Q: What does r²SCAN give for Ca4PtAu2 in R-3m?
A: The mean Bader charge on calcium atoms is 1.34 e, the mean Bader charge on platinum atoms is -1.75 e and the mean Bader charge on gold atoms is -1.81 e.